{"formula": "GaMnGe", "sg": "P4/nmm, tetragonal", "case": "substitutional Si on the Ga site, 1-in-8 replacement", "xc": "PBEsol+DMFT", "largest lasting moment of a d shell in the paramagnet [μB]": 2.430, "largest instantaneous moment of a d shell [μB]": 2.913}
{"formula": "Ni3Mg2As", "sg": "R-3m, rhombohedral", "case": "substitutional Cu on the Ni site, 1-in-12 replacement", "xc": "r²SCAN", "substitution energy [eV]": 0.46}